1. amorphous 42.5B$_{2}$O$_{3}$·24.2Al$_{2}$O$_{3}$·33.3SiO$_{2}$: r2SCAN+rVV10 (remark: a learned potential made the glass) electronic dielectric constant 2.29, static dielectric constant 4.61
2. amorphous C45Si26H22N7 at 2.226 g/cm³: r2SCAN+rVV10 (remark: a learned potential made the glass; this method failed its lab check; its conductivities tend to be low) κ$_{AF}$ at 600 K 1.12 W/(m·K)